First-principles data

Formula  System  Functional  Remark  Quadrupole coupling constant C_Q of ¹¹⁵In [MHz]
a-InGaZnO4 at a low density of 5.24 g/cm³  In atom (bonded to 5 O; 3.23 Å from the defect) at an O vacancy (charge +2; the missing O was bonded to 1 In, 1 Ga and 1 Zn; nearest metals Ga at 2.1 Å, In at 2.4 Å, Zn at 2.4 Å, Zn at 2.8 Å and In at 3.2 Å)  HSE06 on r2SCAN geometries  such values missed their lab check, which had only other elements; a learned potential made the glass  -216